Calculated properties

AlH(CH3)2Br/γ-TiAl(110) (Al-terminated) | rev-vdW-DF2 (remark: a bond is so stretched that an adsorbate may be little more than its pieces; some starts fell apart, so it may be short-lived) | minimum Al-Al bond length between adsorbate and surface 2.75 Å | minimum bond length from adsorbed-species aluminum to surface titanium 2.78 Å | minimum bond length from adsorbed-species carbon to surface aluminum 2.21 Å | minimum bond length from adsorbed-species hydrogen to surface titanium 1.86 Å | Al–Br bond distance in the adsorbate 2.38 Å | maximum Al-C bond length within the adsorbate 2.18 Å